| Formula | Case | Functional | Remark | Result |
|---|---|---|---|---|
| a vacancy of P in free-standing monolayer phosphorene | - | hybrid DFT (HSE06) | depends on the cell's size; such values missed their lab check | (+/0) CTL above the VBM -0.21 eV; (+/0) CTL below the CBM 1.81 eV; vacuum-referenced (+1/0) charge transition level -5.67 eV |
| charge-compensated Ca-doped tetragonal ZrO2 (P42/nmc) with Ca on 3.12% of cation sites and vacancies on 1.56% of O sites | film constrained in plane to the (111) net of the polar phase, biaxially strained by 0%, own lowest-energy orientation, alloy modeled by one Zr31CaO63 SQS | DFT (PBEsol) | not checked against measurements | shortest cell edge in the pseudocubic setting 5.083 angstrom; intermediate edge length of the pseudocubic cell 5.084 angstrom; longest cell edge in the pseudocubic setting 5.182 angstrom |
| gas-phase reaction SiCl2(NH2Me) → SiCl2 + MeNH2 | - | PBE0-D3(BJ) | - | d_reactant(Si-N), leaving ligand 2.017 angstrom; total Wiberg-Mayer bond order to the dissociating ligand 0.54; relaxed force constant of the bond that breaks 110 N/m; Σq_Bader over the atoms of the leaving ligand, reactant state 0.04 e; bond snapping energy (electronic, unrelaxed fragments) 134 kJ mol⁻¹ |
| clean m-HfO2(-111) | one impact of a neutral 35 eV Ar atom, incident along the normal, aimed at a point 0.1 Å from the middle of the widest gap between the top atoms, on a line that passes 0.30 Å from O 2.0 Å below the top and 1.78 Å from Hf 1.5 Å below the top, slab at 0 K | r2SCAN molecular dynamics | not checked against measurements; one trajectory, not a mean | KE of reflected Ar 4.29 eV; ratio of outgoing to incoming kinetic energy for scattered argon 12.3 %; angle between the outgoing direction of the reflected Ar and the surface normal 12 deg; deflection angle of the reflected Ar from its incoming direction 168 deg |